Task: estimate the DD-r2SCAN + one-dimensional multiphonon theory with HSE06 coupling result for Ga on Al's site in alpha-Al2O3 in R-3c (net spin 0 μB at charge 0 and 1 μB at charge -1) (remark: one charge is never the lowest (negative U); from an extrapolated curve; such values missed their lab check badly, and real capture can be far faster).
Answer: direct multiphonon capture cross-section at 300 K (electron capture at charge 0) 7.9e-15 cm²

Task: estimate the HSE06 + one-dimensional multiphonon theory result for the (Ca_{Ga}–V_{N}) defect complex in GaN (spin magnetic moments of 0 and 1 μB in charge states +2 and +1, respectively) (remark: such values missed their lab check badly, and real capture can be far faster).
Answer: direct multiphonon capture cross-section at 300 K (hole capture at charge +1) 4.2e-17 cm², direct multiphonon capture cross-section at 150 K (hole capture at charge +1) 9.9e-18 cm², direct multiphonon capture cross-section at 450 K (hole capture at charge +1) 7.3e-17 cm², direct multiphonon capture coefficient at 300 K (hole capture at charge +1) 4.2e-10 cm³/s and activation energy of the capture cross-section near 300 K (hole capture at charge +1) 0.04 eV

Q: What does r2SCAN + one-dimensional multiphonon theory with HSE06 coupling give for a vacancy of Si next to interstitial H in diamond cubic Si in Fd-3m (net spin 1 μB at charge 0 and 2 μB at charge -1) (remark: the spin is unsure; the carrier changes its orbital on the way; from an extrapolated curve; other routes probably dominate; such values missed their lab check badly, and real capture can be far faster)?
A: The direct multiphonon capture cross-section at 300 K (hole capture at charge -1) is 1.6e-17 cm².

Task: estimate the HISS + one-dimensional multiphonon theory with HSE06 coupling result for the point defect Pb_{Hf} in monoclinic HfO₂ in P2₁/c (spin magnetic moments of 0 and 1 μB in charge states 0 and -1, respectively) (remark: one charge is never the lowest (negative U); from an extrapolated curve; such values missed their lab check badly, and real capture can be far faster).
Answer: direct multiphonon capture cross-section at 300 K (electron capture at charge 0) 2.2e-17 cm²